According to DFT (PBEsol), CN (space group P-6m2) has a theoretical band gap of 0.00 eV.
According to evGW@r2SCAN, Cu4FeSi2S7 (space group C2) (remark: not the ground state) has a theoretical band gap of 2.16 eV.